When Al2Mo4W (R3m, rhombohedral) is calculated with rMS-RPBEl, the DOS within ~0.4 eV of E_F is 0.789 states/eV per atom.
When MnRu3Ir2 (P2/m, monoclinic) is calculated with TASK, the DOS within ~0.4 eV of E_F is 0.840 states/eV per atom, the near-E_F spin polarization is 14.05 % and the max. atomic spin moment m_s is 3.608 Bohr magnetons.
We ran PBEsol on a Cu substitutional on Pd (Cu_{Pd}) (next to 4 Ag and 8 Pd) in Pd6AuAg (P4/mmm, tetragonal) (1 in every 24 substituted) and found that its DOS within ~0.4 eV of E_F is 1.137 states/eV per atom.
We ran vdW-DF2 on a Si substitutional on As (Si_{As}) in Sc8CAs3S3 (R-3m, rhombohedral) (1 in every 6 substituted) and found that its DOS within ~0.4 eV of E_F is 0.556 states/eV per atom.
We ran r²SCAN on a neutral Ag vacancy defect (Vac_{Ag}) (site 4 of 5) in Mg3Ag12Al (P4/mmm, tetragonal) (supercell size: 32 atoms) and found that its DOS within ~0.4 eV of E_F is 0.289 states/eV per atom.
When a neutral Hf vacancy defect (Vac_{Hf}) in Hf2Zr3MoN6 (P31m, trigonal) (supercell size: 36 atoms) is calculated with r²SCAN, the DOS within ~0.4 eV of E_F is 0.382 states/eV per atom.
When a neutral N vacancy (next to 4 Cr, 1 Ti and 1 Zr) in CrTiZrN3 (I4mm) (30-atom cell) is calculated with v2-sregTM, the DOS within ~0.4 eV of E_F is 0.388 states/eV per atom, the near-E_F spin polarization is -19.92 %, the net spin magnetization integrated over the cell is 10.98 Bohr magnetons and the max. atomic spin moment m_s is 2.508 Bohr magnetons.
We ran PBEsol on UVC2 (Pnma, orthorhombic) (remark: doubtful: the average over energy may be far from the value at the Fermi level itself, and can even change the other way) and found that its DOS within ~0.4 eV of E_F is 0.955 states/eV per atom.
We ran r²SCAN on a free-standing 2D crystal of niobium ditelluride (NbTe2) and found that its DOS within ~0.4 eV of E_F is 0.762 states/eV per atom.
We ran r²SCAN on a neutral Nb vacancy (site 3 of 3) in Nb5TiC6 (C2/m) (36-atom cell) and found that its DOS within ~0.4 eV of E_F is 0.286 states/eV per atom.
When a P substitutional on S (P_{S}) (next to 3 W) in a sheet of TaW2SnS8 (1 in every 32 substituted) is calculated with PBEsol, the DOS within ~0.4 eV of E_F is 0.307 states/eV per atom.
When V4Cr2Mn3 (P-3m1, trigonal) is calculated with HSE06, the DOS within ~0.4 eV of E_F is 0.420 states/eV per atom.
We ran PBEsol on an Ir substitutional on Mg (Ir_{Mg}) in spinel Mg2VO4 (1 in every 8 substituted) and found that its DOS within ~0.4 eV of E_F is 0.331 states/eV per atom, its near-E_F spin polarization is 95.89 %, its net spin magnetization integrated over the cell is 5 Bohr magnetons and its max. atomic spin moment m_s is 0.974 Bohr magnetons.
When Ta5MoC5 (P1, triclinic) is calculated with SOGGA, the DOS within ~0.4 eV of E_F is 0.346 states/eV per atom.
We ran optPBE-vdW on H2I3 (Fdd2) (remark: doubtful) and found that its DOS within ~0.4 eV of E_F is 0.542 states/eV per atom.
We ran SOGGA on MnGaGe (P4/nmm, tetragonal) and found that its DOS within ~0.4 eV of E_F is 0.589 states/eV per atom, its near-E_F spin polarization is -39.78 % and its max. atomic spin moment m_s is 1.749 Bohr magnetons. As measured, MnGaGe (P4/nmm) has an ordered moment of 1.66 μB (Cu2Sb type, for Mn, M(I) site).
We ran HSEsol on an As substitutional on Fe (As_{Fe}) in Co2FeSi (Fm-3m, cubic) (1 in every 8 substituted) and found that its DOS within ~0.4 eV of E_F is 0.114 states/eV per atom, its near-E_F spin polarization is 99.78 %, its net spin magnetization integrated over the cell is 45 Bohr magnetons and its max. atomic spin moment m_s is 3.327 Bohr magnetons.
When Zr12Fe6Al17Ni (C2) is calculated with PBEsol (remark: not the ground state; doubtful), the DOS within ~0.4 eV of E_F is 0.885 states/eV per atom.
When a Nb substitutional on Ta (Nb_{Ta}) (next to 4 S and 2 Se) in Ta3MoS6Se2 (Imm2, orthorhombic) (1 in every 6 substituted) is calculated with HSE06+D3(BJ) (remark: doubtful: the cells may differ in a second way, such as a distortion that only some of them made, so their differences needn't come from the stated change), the DOS within ~0.4 eV of E_F is 0.338 states/eV per atom.
When a Cd substitutional on In (Cd_{In}) (site 1 of 5) in Cu11In9 (P2/m, monoclinic) (1 in every 18 substituted) is calculated with vdW-DF2, the DOS within ~0.4 eV of E_F is 0.265 states/eV per atom.
We ran HSE06 on a neutral Cr-on-In antisite (6-fold site) in CrIn2Se4 (Imma) (28-atom cell) and found that its DOS within ~0.4 eV of E_F is 0.160 states/eV per atom, its near-E_F spin polarization is 62.08 %, its net spin magnetization integrated over the cell is 18.68 Bohr magnetons and its max. atomic spin moment m_s is 3.606 Bohr magnetons.
We ran r2SCAN+rVV10 on Co substituting for Pt in TaPt (P4/nmm) (1 in 16) and found that its DOS within ~0.4 eV of E_F is 0.470 states/eV per atom.
When NiCu5 (Amm2) is calculated with HLE17, the DOS within ~0.4 eV of E_F is 0.348 states/eV per atom.
We ran r²SCAN on a Rh substitutional on Ni (Rh_{Ni}) in D019 Ni3Sn (1 in every 18 substituted) and found that its DOS within ~0.4 eV of E_F is 0.851 states/eV per atom.
We ran r2SCAN+D3(BJ)-ATM on a W substitutional on Hf (W_{Hf}) (14-fold site) in Hf6BGe2 (P31m, trigonal) (1 in every 18 substituted) and found that its DOS within ~0.4 eV of E_F is 0.417 states/eV per atom.
We ran r²SCAN on Pd8AuIn2 (Immm, orthorhombic) and found that its DOS within ~0.4 eV of E_F is 0.553 states/eV per atom.
We ran PBEsol on an Au substitutional on Cu (Au_{Cu}) (next to 2 Ag, 6 Cu and 4 Pd) in Pd2AgCu5 (I4/mmm, tetragonal) (1 in every 20 substituted) and found that its DOS within ~0.4 eV of E_F is 0.357 states/eV per atom.
When TiCuAl6 (Cmmm) is calculated with r²SCAN, the DOS within ~0.4 eV of E_F is 0.323 states/eV per atom.
We ran r²SCAN on a Fe substitutional on Hf (Fe_{Hf}) in HfPt2Ni (P4/mmm, tetragonal) (1 in every 8 substituted) and found that its DOS within ~0.4 eV of E_F is 0.345 states/eV per atom, its near-E_F spin polarization is -28.86 %, its net spin magnetization integrated over the cell is 4.91 Bohr magnetons and its max. atomic spin moment m_s is 3.650 Bohr magnetons.
When a neutral Ge-on-B antisite in Ba2Ir2BGe2 (C2/m) (28-atom cell) is calculated with HSE06, the DOS within ~0.4 eV of E_F is 0.332 states/eV per atom.
When a neutral Mg vacancy defect (Vac_{Mg}) in MgAu5Al (P4/mmm, tetragonal) (supercell size: 28 atoms) is calculated with OFR2, the DOS within ~0.4 eV of E_F is 0.313 states/eV per atom.
When Ba3InSb2O9 (P-3m1, trigonal) is calculated with HISS, the DOS within ~0.4 eV of E_F is 0.045 states/eV per atom.